First-principles data

| Formula | Symmetry | System | Theory | Remark | Result |
|---|---|---|---|---|---|
| amorphous indium zinc oxide with an atomic In:Zn ratio of 5:1 | - | O atom (neighbours Zn at 1.94 Å (which has 4 O), Zn at 1.98 Å (4 O), In at 2.21 Å (6 O), In at 2.26 Å (5 O); 2.57 Å from the defect) at interstitial H (charge -1; as H on metal; nearest metals Zn at 1.7 Å, In at 2.0 Å, Zn at 2.5 Å, Zn at 3.2 Å and In at 3.3 Å) | r2SCAN ΔSCF | not checked against measurements; a learned potential made the glass; usually not the lowest form at this charge; without the cell's charged background, about 0.2 eV higher per unit of positive charge | O 1s core-level binding energy shift relative to the O average in the defect-free film -0.25 eV |
| antipolar orthorhombic Pbca HfO2 with an yttrium cation fraction of 6.25% and a compensating oxygen-vacancy concentration of 1.56% of O sites | - | coherent with the (001) plane of the polar phase at -3% biaxial strain, in its own most stable orientation, one SQS supercell (Hf30Y2O63) | r2SCAN+rVV10 | - | effective coordination number (ECN) of Y 6.9; average bond distance of Y to its bonded neighbors 2.274 Å; effective coordination number (ECN) of Hf 6.6; average bond distance of Hf to its bonded neighbors 2.120 Å; effective coordination number (ECN) of O 3.4; average bond distance of O to its bonded neighbors 2.124 Å |
| α-aluminium oxide | - | Re_Al, spin state with total moment 2 μB for defect charge +2 and 3 μB for defect charge +1 | hybrid DFT (HSE06) | - | (2+/+) defect level above the top of the valence band 1.97 eV; (2+/+) defect level below the bottom of the conduction band 6.14 eV |
| amorphous InGaZnO4 surface with 6.9 OH groups per nm² | - | band of the O-H stretch of OH bonded to Ga and In (2 modes per cell) at the reacting site before the step O-H* + O-AlCl2* → (O)2AlCl* + HCl (earlier: AlCl3 monomer binds at O-H and loses Cl as HCl), 1.2 nm² per periodic cell | DFT (PBEsol) | not checked against measurements; one small patch, and a learned potential made the glass; other bonds also changed, which the equation doesn't show; rough, from few k-points | per-cell infrared absorption intensity summed over x and y in the surface plane 77 km/mol |
| β-Si3N4 | P63/m | Cd on Si's site, charge -1, spin 1/2, about Cs symmetry, nucleus: N with 3 Si at 1.74 to 1.77 Å, 2.87 Å from the atom with the most spin, mean of 2 alike | hybrid DFT (HSE06) | - | ¹⁴N principal hyperfine coupling constant (smallest in magnitude) 0.68 MHz; intermediate-magnitude principal value of the ¹⁴N hyperfine tensor 0.69 MHz; principal ¹⁴N hyperfine coupling constant of largest magnitude 11.9 MHz; core polarisation term of the ¹⁴N isotropic HFCC -3.58 MHz |
| single-layer α-In2Se3-structured GaInTe3 with atomic planes Te/Ga/Te/In/Te from the bottom up | - | homogeneous switching at fixed cell, polar state with the fourfold cation beneath | DFT (PBEsol) | not checked against measurements; just the reversed form's energy, as that has little or no well; the gap closes away from the polar form, so it's sensitive to the k-mesh | switching barrier from the polar form 289.69 meV per 5-atom cell; barrier for switching back from the reversed form 0.03 meV per 5-atom cell |
| cobalt | P6_3/mmc, No. 194 | He_i, ferromagnetic, another low-energy site, He coordinated by 4 Co, 1.39 Å from the nearest ideal Co lattice site | r2SCAN on rescaled RPBE geometries | not checked against measurements; this functional tends to overestimate metals' moments | ΔE above the RPBE lowest-energy site, where He has 3 Co neighbors, excluding ZPE 0.01 eV |
| amorphous indium gallium oxide (3:1 In:Ga) with one O replaced by Cl | - | E_F = E_C, relative to ½Cl2 and ½O2, O site with In neighbors at 2.15, 2.16, 2.17 and 2.21 Å in the pristine host | HSE06 (relaxed in HSE06) | a learned potential made the glass; not checked against measurements; one site in one model; includes a lasting rearrangement of the glass | formation energy of the defect in the +1 charge state 1.84 eV |
| Mo(110) surface with a 1/2 ML (2×1) oxygen overlayer in threefold sites | - | surface Mo atom (bonded to 2 O and 10 Mo, and to O of the adsorbate; 1.0 Å below the adsorbate-free surface's top heavy atom) beside reacted Ti(OiPr)4 (split into C9H21O3Ti (on Mo and O) and C3H7O (on Mo)), surface concentration Γ = 0.55 nm⁻² | r2SCAN ΔSCF on r2SCAN+rVV10 geometries | its lab check passed, but had no case like this; other products may be lower | Mo 3d5/2 core-level binding energy (CLBE, Fermi-level reference, aligned to one measured peak) 228.38 eV; Mo 3d5/2 chemical shift referenced to the substrate's own Mo 3d5/2 line 0.48 eV; initial-state contribution to the substrate-referenced molybdenum 3d5/2 binding-energy shift 0.64 eV; final-state contribution to the Mo 3d5/2 core-level shift relative to the substrate peak -0.16 eV |
| TiAlN2 | I4_1/amd, No. 141 | chlorine trapped by the titanium vacancy | PBEsol on rescaled r2SCAN geometries | not checked against measurements; the small cell strains the interstitial, raising its energy; the lone vacancy reconstructs, with one Al atom moved from its own site to a site of Ti | log₁₀ c_v for 50% Cl trapping at 100 °C (c_v in vacancies per host atom) -23.9; log₁₀ c_v for 50% Cl trapping at 400 °C (c_v in vacancies per host atom) -13.1; log₁₀ c_v for 50% Cl trapping at 800 °C (c_v in vacancies per host atom) -8.0 |
| rhombohedral bismuth(III) telluride | - | Ta_Bi | G0W0 from r2SCAN + r2SCAN+rVV10 relaxation energies | spin-orbit coupling matters here, and is left out; less sure for a partly filled d or f shell; a charge may not be stable; not converged with the cell's size; not checked against measurements | (2+/+) defect level above the top of the valence band 0.70 eV |
| reaction IrCp(CO)2* → IrCp(CO)* + CO* on Ir(211) | - | - | harmonic transition-state theory on r2SCAN+rVV10//rev-vdW-DF2 | the same calculation in rev-vdW-DF2 missed its lab check on barriers; an adsorbate's ring lies on the surface, and has nearly left its metal; it probably has a faster way to split | common logarithm of the rate constant of the back reaction in s⁻¹ per site, at 300 °C and unit coverages 5.0 |
| α-cristobalite SiO2(101) slab with single (Q3) silanols at a coverage of 4.9 nm⁻² | - | adsorbed product of the step O-Ru(C5H5)* + HCOOH → O-Ru(O2CH)* + CpH (earlier: RuCp2 binds at O-H and loses Cp as CpH), surface concentration Γ = 0.61 nm⁻² | r2SCAN on r2SCAN+rVV10 geometries | the product may have lower forms | change in vacuum level on adsorption (after minus before) -0.26 eV |
| layered hexagonal (held flat) AlN with Ga on 8.33% of the cation sites and La on 8.33% of the cation sites | - | stress-free, one quasi-random Al40Ga4La4N48 cell | r2SCAN+rVV10 | - | effective coordination number (ECN) of N 4.0; average bond distance of N to its bonded neighbors 1.952 Å |
| atomic H adsorbed on Si-terminated CoSi2(111) precovered with 9.9 Cl per nm² | - | 1.12 nm² cell | rev-vdW-DF2 | the surface itself rearranges; the layer has a lower arrangement that the search missed; may include a further rebuilding of the surface | net adsorbate charge (Bader partitioning of the electron density) -0.35 e; change in work function due to adsorption 0.01 eV; highest harmonic wavenumber of the adsorbate 1854 cm⁻¹ |
| one N atom replacing one O atom in amorphous In-Ga-Zn oxide (In:Ga:Zn atomic ratio 3:1:1) | - | oxygen site, original nearest neighbors: Zn 1.92 Å, In 2.06 Å, In 2.08 Å | HISS | a learned potential made the glass; not checked against measurements, and a related check on crystals missed; one site in one model; includes a lasting rearrangement of the glass | (+/−) defect level below the bottom of the conduction band 0.87 eV |